| Crystal | Space group | Method | Remark | Average electron effective mass [m0] |
|---|---|---|---|---|
| tetragonal Ca₂ZrTiN₄ | P4mm | LMBJ | doubtful | 0.45 |